Computed values

An S atom (bonded to 2 H, and to Si of the surface) of intact adsorbed H2S on bare β-Si3N4(0001) (coverage 0.67 per nm²) was studied in PBEsol ΔSCF on r2SCAN+rVV10 geometries (remark: its lab check passed, but had no case like this; the surface is metastable, as it has a lower form; at best metastable, as a reacted form is lower), where its S 2p3/2 core-electron binding energy (CEBE) from the adsorbate-free substrate's vacuum level on a scale anchored to one measured line equals 170.80 eV.

cyclo[CH(SiCl3)CHCHCHCH] adsorbed on Si-terminated IrSi(011) (axes b < a < c) was studied in rev-vdW-DF2, where its ΔE_ZPE upon adsorption equals 0.03 eV, its q_ads (Bader) equals -1.15 e, its work-function difference between the surface with and without the adsorbate, one adsorbate per 1.57 nm² equals 0.08 eV and its highest harmonic vibrational frequency of the adsorbate equals 3106 cm-1.

Within r2SCAN with a full core hole, an O atom (neighbours In at 2.09 Å (which has 5 O), In at 2.14 Å (5 O), In at 2.22 Å (5 O), In at 2.32 Å (5 O); 2.66 Å from the defect) at an O vacancy (charge +2; the missing O was bonded to 3 In; nearest metals In at 2.3 Å, In at 2.5 Å, In at 2.7 Å, Ga at 3.2 Å and Ga at 3.6 Å) in reduced-density amorphous InGaZnO4 (ρ = 4.75 g cm⁻³) (broadened by 1 eV, energy scale aligned to the experimental peak of ZnO) (remark: such values missed their lab check; a learned potential made the glass) is found to have an O K-edge onset energy (σ = 0.25 Mb) of 531.46 eV, an absorption-weighted mean photon energy ⟨E⟩ at the O K edge from 528 to 548 eV of 538.25 eV, an energy of the 1st of 2 peaks in the oxygen K-edge X-ray absorption spectrum of 532.6 eV and a position of the 2nd of 2 oxygen K-edge absorption peaks of 538.7 eV.

Within rev-vdW-DF2, an ordered monolayer of the carboxylic acid C19H38O2 (R-COOH → RCOO* + ½ H2, R = octadecyl) on (111) face of bare iridium (surface density 5.24 molecules per nm², 1 in each cell) (remark: not checked against measurements; a thicker slab probably binds a little more strongly) is found to have a grafting energy per molecule from the vapour onto the ungrafted surface (favourable when negative) of -2.09 eV and an energy change per unit area on reaction of the gas with the uncoated surface (negative if energy is released) of -10.9 eV/nm².

Within HSE, Ta-for-W substitution in a freestanding 2H-phase WSe2 monolayer (remark: such sites, shapes and spins missed their lab check) is found to have a net spin polarization N_↑ − N_↓ in the -1 charge state of 0.0 μB, a nearest-neighbor Ta–Se distance in charge state -1 of 2.56 Å and a net Bader charge of Ta in the -1 charge state of 1.64 e.

The reaction [C4H10O3P]H* + Ru(EtCp)2 → [C4H10O3P]Ru(EtCp)* + EtCpH (Ru(EtCp)2 = bis(ethylcyclopentadienyl)ruthenium) at a full inhibitor layer of butylphosphonic acid (bound by BuPO3H2 → PC4H10O3* + ½ H2; 5.4 per nm²), less one molecule per cell, on bare tungsten(110) (surface cell area 1.48 nm², p = 10 Pa) was studied in transition-state theory on optB88-vdW//r2SCAN+rVV10 (remark: not checked against measurements; from a constrained structure, not a true saddle; the reference layer relaxed to a lower form; with estimated vibrations), where its log k (base 10, k in s⁻¹) for the surface reaction from the adsorbed state at 250 °C equals -39.5.

Within G0W0 from r2SCAN + r2SCAN relaxation energies, substitutional O (O_C) in C in Fd-3m (remark: the host's gap may be too narrow; not converged with the cell's size; not checked against measurements) is found to have a transition level ε(+/2+) measured from the VBM of 0.82 eV.

the gas-phase dissociative ionization e⁻ + RhOCl2 → RhOCl⁺ + Cl + 2 e⁻ was studied in CCSD(T)//ωB97X-D3(BJ) (remark: not checked against measurements; some of this molecule's thresholds have a large triples correction; a ground state's spin is unsure; spin-contaminated), where its E_th (thermochemical, 0 K) equals 12.83 eV.